{"compound": "2H delafossite AlAgO2", "system": "uniaxial strain ε = +1.5% along [1-100]", "method": "r²SCAN", "lowest optical phonon frequency at Γ (imaginary shown as negative) [cm^-1]": 47.53, "mean phonon thermal conductivity κ_ph at a temperature of 300 K [W m-1 K-1]": 39.70, "κ_L perpendicular to c at room temperature [W m-1 K-1]": 42.03, "phonon thermal conductivity along the c-axis at room temperature [W m-1 K-1]": 35.04, "directionally averaged lattice thermal conductivity at room temperature without isotope scattering [W m-1 K-1]": 40.22}
{"compound": "trigonal Cd2MgS3", "space_group": "No. 164", "method": "r²SCAN", "remark": "without LO-TO splitting", "top zone-centre optical mode [cm^-1]": 323}